According to r2SCAN with a full core hole, an O atom (neighbours Zn at 2.06 Å (which has 5 O), In at 2.10 Å (5 O), In at 2.14 Å (6 O), In at 2.30 Å (7 O)) in amorphous InGaZnO4 quenched at 270 K/ps (defect-free, melt-quenched sample 4, broadened by 1 eV, energy scale aligned to the experimental peak of ZnO) (remark: not checked against measurements; a learned potential made the glass) has an O K-edge XANES peak height (absolute cross section, peak 1 of 3) of 0.99 Mb, a maximum cross-section σ_max of O K-edge absorption peak 2 of 3 of 0.74 Mb and a σ_peak (O K-edge XAS, peak 3 of 3) of 0.78 Mb.